CuScAlSe2Te2 (space group C2, no. 5) by WC (remark: doubtful: it includes the strain energy of another functional's geometry) -> heat of formation -0.59 eV/atom
Cu2CdSiS2Se2 (space group C2, no. 5) by PET-MAD-S 1.6 (machine-learned potential) -> average volume per atom 20.7 Å³/atom
B3N2As (space group R32), -0.75% biaxial strain in the (0001) plane by GFN1-xTB (tight binding) (remark: doubtful: it relaxed to a cell whose proportions differ from the given one's by over 8%) -> average volume per atom 11.9 Å³/atom
nickel tungsten oxide (space group P2/c, no. 13) by PBEsol (remark: not the ground state) -> heat of formation -1.71 eV/atom; vs experiment: formation enthalpy = -1128 kJ/mol (298 K)
BaScIn2O6 (space group R-3, no. 148) by r2SCAN -> density of electronic states g(E) within roughly 0.2 eV on either side of the Fermi level 1.037 states/eV per atom
C11H7N (space group P21), +1.5% biaxial strain in the (001) plane by r2SCAN+D3(BJ) -> electron effective mass 3.23 m_0
Zr2Si (space group Pnma), -1.2% biaxial strain in the (001) plane by r2SCAN -> distance from Zr to its farthest first-shell neighbor 3.263 Å, perpendicular strain ε⊥ along the (001) normal 0.908 %
Ti3TaAl2N2 (space group P-3m1), -1.5% uniaxial strain along [11-20], other dimensions held by PBEsol -> density of electronic states g(E) within roughly 0.4 eV on either side of the Fermi level 0.379 states/eV per atom, strain-induced change in total energy 3.285 meV per atom, uniaxial tensile stress (negative in compression) -5.378 GPa
palmierite-type strontium orthovanadate by r2SCAN (remark: doubtful) -> hole effective mass mh* harmonically averaged over directions 2.173 m_0
MnFe (space group P4/nmm, no. 129) by PBEsol+SOC -> density of electronic states g(E) within roughly 0.2 eV on either side of the Fermi level 1.319 states/eV per atom, maximum local spin moment 2.128 μB, largest absolute orbital contribution to an atom's magnetic moment 0.044 μB
PdCd2 (space group C2/m, no. 12) by MACE-MPA-0 (machine-learned potential) -> bulk elastic modulus 74 GPa
MgV2O5 (space group Cmcm, no. 63), at 9 GPa by PBEsol+DMFT -> largest long-lived d-shell local moment in the paramagnetic state 1.006 μB, largest instantaneous d-electron local moment 1.591 μB